Compound; Symmetry; Case; Method; Remark; Result; expt.
MnHfF6; Fm-3m; Hf_Mn^{×}, 32-atom cell, from the pure elements; r²SCAN+rVV10; doubtful: the run may have ended in a false, metastable or unconverged electronic or spin state; defect formation enthalpy ΔH_f 2.0 eV; -
MnGaGe; P4/nmm; -; PBEsol; -; "average DOS within approximately ±0.4 eV of the Fermi level 0.588 states/eV per atom; near-E_F spin polarization -40.82 %; highest spin moment of any atom 1.749 Bohr magnetons"; ordered moment 1.66 μB (Cu2Sb type, for Mn, M(I) site)